[r2SCAN] ZnIn2GeN4 [Pmn2_1]: magnetic moment = 0.00 μB/atom